DFT results

Formula	Symmetry	System	Functional	Remark	⁶³Cu anisotropic hyperfine constant b (A∥ = a + 2b) [MHz]
monoclinic HfO₂	P2₁/c	S_O-Cuᵢ associate, charge +2, spin 1/2, on the O site with 3 Hf at a mean 2.08 Å, about C1 symmetry, nucleus: Cu with 3 O at 1.91 to 1.95 Å, 1 S at 2.25 Å and 2 Hf at 2.60 to 2.61 Å, part of the defect and with the most spin	PBEsol on HSE06 geometries	transition-metal guests' couplings missed their lab check; the orbital term is left out, and may be large	-174
α-Al2O3	R-3c	N on O's site next to interstitial Cu, charge +2, spin 1, about C1 symmetry, nucleus: Cu with 5 O at 1.93 to 2.01 Å, 1 N at 1.94 Å and 2 Al at 2.26 to 2.28 Å, part of the defect and with the most spin	PBEsol on HSE06 geometries	transition-metal guests' couplings missed their lab check; the orbital term is left out, and may be large	-23.7
cubic Y₂O₃	-	Cu_Y defect, charge 0, spin 1, on the Y site with 6 O at a mean 2.28 Å, about S6 symmetry, nucleus: Cu with 6 O at 2.13 Å, part of the defect and with the most spin	HSE06	transition-metal guests' couplings missed their lab check; the orbital term is left out, and may be large	-23.5